Task: estimate the LAK result for Ni2PtSi (Pmma) (remark: doubtful: the cell's symmetry or starting geometry may have kept it from a lower structure).
Answer: electronic DOS in a window of about ±0.2 eV centered on the Fermi energy 0.622 states/eV per atom

Task: estimate the GGA-PBEsol result for Ta6FeBi2 (P-62m).
Answer: atomic volume 18.4 A^3/atom